First-principles data

| compound | symmetry | case | functional | remark | result | observed |
|---|---|---|---|---|---|---|
| stannite-type CZGSe | - | on the lattice of Cu2ZnSnSe4 | r2SCAN | - | avg. NN distance r_NN 2.456 Å; average nearest-neighbor distance at the 4-coordinate Ge site 2.453 Å | - |
| BiFe2SbO6 | Cm | -2% biaxial strain in the (100) plane | PBE | - | lattice parameter along the a axis 5.439 Å; unit-cell edge length b 5.273 Å; c 9.738 Å; calculated density 6.420 g/cm^3; avg. NN distance r_NN 1.958 Å; smallest first-neighbour distance of antimony 2.053 Å | - |
| tetragonal CsYHf2O6 | P4/mmm, no. 123 | - | PET-OMat-S (machine-learned potential) | - | incompressibility 161 GPa | - |
| orthorhombic Ba4AlSn3 | Pmm2, no. 25 | - | PBE | - | d_max from Sn to its first coordination shell 2.985 Å | - |
| orthorhombic BaBr2 (barium dibromide) | Pnma, no. 62 | on the lattice of BaI2 | PBEsol | - | calculated minimum direct energy gap 4.238 eV | - |
| NbVGa6 | C2/m | - | LDA | - | average volume per atom 14.5 Å³ per atom | - |
| rhombohedral SnCdSe2 | R-3m, no. 166 | - | r2SCAN | - | heat of formation -0.52 eV per atom | - |
| trigonal ordered In0.5Ga0.5Se | P-3m1, no. 164 | -1.2% biaxial strain in the (0001) plane | PBE+D3(BJ) | without LO-TO splitting | ω_max(Γ) 269 1/cm | - |
| rhombohedral Mg2CdHg3O6 | R3, no. 146 | - | MACE-MPA-0 (machine-learned potential) | - | lowest zone-centre optic mode frequency (negative when imaginary) 34.95 1/cm | - |
| hexagonal CoSb6Te2 | P-62m, no. 189 | - | LDA | - | calculated density 7.625 g/cm^3; avg. NN distance r_NN 2.867 Å; lattice parameter along the a axis 8.218 Å; c 3.890 Å; mean distance between the Sb site and its first-shell neighbors 2.739 Å | - |
| monoclinic Cd2ZnS3 | C2, no. 5 | +2% biaxial strain in the (001) plane | PBEsol | - | electron effective mass 0.13 m₀ | - |
| monoclinic Sc4O3S3 | P2/m, no. 10 | - | HSE06 | - | calculated energy band gap 0.97 eV | - |
| orthorhombic Cd3PSb | Pmm2, no. 25 | -1% biaxial strain in the (001) plane | PBEsol | - | lattice parameter along the a axis 4.250 Å; unit-cell edge length b 4.502 Å; c 6.782 Å; calculated density 6.270 g/cm^3; avg. NN distance r_NN 2.701 Å; smallest first-neighbour distance of cadmium 2.635 Å | - |
| GaSe | - | sheet | HSE06@PBE | - | EA 3.67 eV | - |
| tetragonal LaRhSi3 | I4mm, no. 107 | +3.6% shear strain between [100] and [001] | PBEsol | without LO-TO splitting | ω_max(Γ) 371 1/cm | - |
| cotunnite-type zirconium oxide | Pnma, no. 62 | - | PBE | doubtful: it includes the strain energy of another functional's geometry | heat of formation -3.34 eV per atom | ZrO2 (monoclinic, P21/c): formation enthalpy = -1100.6 kJ/mol (298 K) |